Simulation summary

Task: estimate the DFT (r2SCAN) result for intermetallic ScCuSn2 (Cmcm, no. 63).
Answer: formation energy -0.16 eV per atom

Task: estimate the r2SCAN+U+rVV10 result for Rb3MoCl6 (P-31c).
Answer: formation energy -1.88 eV per atom

Q: What does DFT (r2SCAN) give for La3PuO4Cl4 (Pmm2)?
A: The formation energy is -3.41 eV per atom.

Q: What does r2SCAN+U give for MnPaNpO6 (C2/c)?
A: The formation energy is -3.12 eV per atom.

Task: estimate the DFT (r2SCAN) result for gadolinium vanadium boride (GdVB4) (Pbam, no. 55).
Answer: formation energy -0.72 eV per atom

Q: What does r2SCAN+rVV10 give for HfTeSe (P21/m, no. 11)?
A: The formation energy is -1.25 eV per atom.

Q: What does r2SCAN+rVV10 give for C10H20O2 (P21, no. 4)?
A: The formation energy is -0.28 eV per atom.

Task: estimate the r2SCAN+U result for barium neptunium vanadium oxide (BaNpVO6) (P312, no. 149).
Answer: formation energy -2.92 eV per atom

Q: What does r2SCAN+rVV10 give for TbBr3 (P63/mmc)?
A: The formation energy is -2.04 eV per atom.

Task: estimate the DFT (r2SCAN) result for rubidium osmium oxide (Rb5OsO6) (C2/m, no. 12).
Answer: formation energy -1.48 eV per atom

Task: estimate the DFT (r2SCAN) result for Na5CoO2Se (P4/mmm, no. 123).
Answer: formation energy -1.27 eV per atom

Task: estimate the DFT (r2SCAN) result for BaTl3 (Cmcm).
Answer: formation energy -0.39 eV per atom

Q: What does r2SCAN+rVV10 give for cesium europium bromide (Cs4EuBr6) (R-3c, no. 167)?
A: The formation energy is -2.13 eV per atom.

Q: What does DFT (r2SCAN) give for intermetallic NbPd4Pt4 (I4/mmm, no. 139)?
A: The formation energy is -0.38 eV per atom.

Q: What does r2SCAN+rVV10 give for barium vanadium nitride (Ba5VN5) (C2/m, no. 12)?
A: The formation energy is -1.03 eV per atom.

Q: What does DFT (r2SCAN) give for intermetallic YbPtGa (Pnma, no. 62)?
A: The formation energy is -1.11 eV per atom.